Computed values

We ran r²SCAN on a Zn atom (neighbours O at 1.84, 1.85 and 1.96 Å; nearest metal Zn at 2.96 Å; 2.01 Å from the defect) at an O vacancy (charge +2; the missing O was bonded to 1 Ga and 3 Zn; nearest metals Zn at 2.0 Å, Zn at 2.0 Å, Ga at 2.2 Å, Zn at 2.8 Å and Ga at 3.0 Å) in amorphous indium gallium zinc oxide with an atomic ratio of In:Ga:Zn = 1:3:6 (remark: not checked against measurements; a learned potential made the glass; includes a lasting rearrangement of the glass; without the cell's charged background, about 0.2 eV higher per unit of positive charge; with the core hole its sign may differ) and found that its initial-state contribution to the Zn 1s binding energy shift from the average over Zn atoms in the defect-free film is 1.20 eV and its initial-state contribution to the Zn 1s binding energy shift, referenced to the same atom with no defect present is 0.85 eV.